At the a learned potential level, PtSnSe (P2<sub>1</sub>3) (pair: Se Sn) shows a minimum ΔE<sub>swap</sub> for one atom pair (MLIP energies and geometries, no DFT relaxation) of 1.33 eV and a MLIP energy of the most stable alternative ordering relative to the crystal (smallest cells, or any cell if clearly below the crystal, relaxed with the MLIP but not DFT) of -11 meV per atom.
At the a learned potential level, SnGe (F-43m) shows a minimum ΔE<sub>swap</sub> for one atom pair (MLIP energies and geometries, no DFT relaxation) of 0.14 eV and a MLIP energy of the most stable alternative ordering relative to the crystal (smallest cells, or any cell if clearly below the crystal, relaxed with the MLIP but not DFT) of 3 meV per atom.
At the a learned potential level, Zr<sub>2</sub>Se<sub>3</sub>S<sub>3</sub> (Pm) (pair: S Se) shows a minimum ΔE<sub>swap</sub> for one atom pair (MLIP energies and geometries, no DFT relaxation) of -0.15 eV and a MLIP energy of the most stable alternative ordering relative to the crystal (smallest cells, or any cell if clearly below the crystal, relaxed with the MLIP but not DFT) of -45 meV per atom.
At the a learned potential level, TiW<sub>7</sub> (Im-3m) (pair: Ti W) shows a minimum ΔE<sub>swap</sub> for one atom pair (MLIP energies and geometries, no DFT relaxation) of -0.08 eV and a MLIP energy of the most stable alternative ordering relative to the crystal (smallest cells, or any cell if clearly below the crystal, relaxed with the MLIP but not DFT) of -9 meV per atom.